Computed values

Q: What does DFT-PBEsol give for C1 Co1 O2 Sr1 [P4/mmm]?
A: The net moment is 0.15 μB/atom.

Task: estimate the DFT-PBEsol result for strontium niobium tin oxide (Sr₂NbSnO₆) [P4/mmm].
Answer: lattice constant a 4.050 Å, lattice constant c 8.147 Å, density 6.000 g/cm³ and mean distance to the nearest neighbour 2.186 Å

Q: What does EAM (force field) give for L12 NiPt₃ [Pm3̄m] (remark: not the ground state)?
A: The shear modulus (Hill average) is 74.23 GPa, the Young's modulus (Hill average) is 203.7 GPa, the elastic constant C11 is 332.8 GPa, the elastic constant C12 is 231.6 GPa and the elastic constant C44 is 95.95 GPa.

Task: estimate the MACE-MPA-0 (machine-learned potential) result for MnCoPdFe intermetallic [P4mm] (remark: without LO-TO splitting).
Answer: top optical phonon 216 cm-1

Task: estimate the PBE+D3(BJ) result for Al1 F1 O1 [Pmmn].
Answer: volume 10.1 Å³/atom

Task: estimate the GFN1-xTB (tight binding) result for C1 Si15 [Amm2].
Answer: lowest optical phonon at the zone centre (negative if imaginary) 68.63 cm⁻¹

Q: What does DFT (LDA) give for ZnCNi3 [Pm-3m]?
A: The volume is 10.0 Å³/atom.

Q: What does DFT-PBEsol give for tantalum tungsten carbide (TaWC₂) [P4/mmm] (+0.75% biaxial strain in the (001) plane) (remark: without LO-TO splitting)?
A: The top optical phonon is 630 cm-1.

Q: What does PBEsol+D3(BJ) give for Al2 Br1 Cl1 Se2 [Pmm2] (remark: without LO-TO splitting)?
A: The top optical phonon is 396 cm-1.

Task: estimate the r2SCAN+rVV10 result for CsCl-type CoTi (remark: doubtful).
Answer: spin polarisation near the Fermi level 66.51 %

Task: estimate the DFT-r2SCAN result for Mo3Ir [Pm-3n] (-1.2% biaxial strain in the (001) plane).
Answer: density of states within about 0.2 eV of the Fermi level 1.079 states/eV per atom

Q: What does DFT-PBEsol give for manganese telluride (MnTe) [P6₃/mmc] (+2.25% shear strain between [0001] and [11-20])?
A: The calculated band gap is 0.00 eV.
Experiment gives unstrained MnTe (NiAs type, P63/mmc) an optical gap of 1.3 eV (approximate value).

Q: What does SevenNet-l3i5 (machine-learned potential) give for Cu2SSe [P3m1] (-2% biaxial strain in the (100) plane)?
A: The energy relative to the unstrained cell is 3.455 meV/atom and the mean in-plane stress, positive in tension is -1.569 GPa.

Task: estimate the PBE+D3(BJ) result for ordered SnS₀.₂₅Se₁.₇₅ [Pm].
Answer: mean distance from the Sn site to its 6 nearest neighbours 2.901 Å

Q: What does DFT-PBEsol give for ZrCo2 [Fd-3m]?
A: The density is 8.841 g/cm³, the mean distance to the nearest neighbour is 2.542 Å, the lattice constant a is 6.798 Å and the mean distance from the Zr site to its 16 nearest neighbours is 2.850 Å.
When it is measured, the density is 8.46 g/cm³ and a = 6.9 Å (C15).

Q: What does DFT-PBEsol give for lithium zinc nitride (LiZnN) [P2₁/c]?
A: The mean electron mass is 0.14 m_e.

Task: estimate the DFT-PBE result for CuCo₃ intermetallic [P6̄m2] (+1.12% shear strain between [1-100] and [0001]).
Answer: density of states within about 0.2 eV of the Fermi level 1.018 states/eV per atom, mean Fermi velocity 2.778 10⁵ m/s, spin polarisation near the Fermi level -69.32 %, largest spin moment on one atom 1.732 μB and energy relative to the unstrained cell 0.318 meV/atom

Task: estimate the r2SCAN+rVV10 result for cadmium tin oxide (CdSnO₂) [P4mm] (at 3 GPa).
Answer: change in volume -6.575 %

Task: estimate the PET-OMat-S (machine-learned potential) result for yttrium scandium gallium nitride (YScGaN₃) [Cm].
Answer: bulk modulus 135 GPa

Task: estimate the DFT-PBE result for Br1 N1 Zn2 [Pnma] (+2.4% biaxial strain in the (100) plane).
Answer: mean electron mass 0.21 m_e

Task: estimate the DFT (LDA) result for moschelite (HgI).
Answer: mean electron mass 0.19 m_e

Q: What does PET-OMat-S (machine-learned potential) give for Mn₂AuAl intermetallic [Pmmm] (-1.5% biaxial strain in the (001) plane)?
A: The energy relative to the unstrained cell is 3.720 meV/atom and the mean in-plane stress, positive in tension is -2.675 GPa.

Task: estimate the DFT-PBE result for FeAuGa₂ intermetallic [P4/mmm].
Answer: volume 14.8 Å³/atom

Q: What does DFT (LDA) give for aluminum indium gallium nitride (AlIn₂GaN₄) [Cm] (remark: doubtful: it includes the strain energy of another functional's geometry)?
A: The energy of formation is -0.62 eV/atom.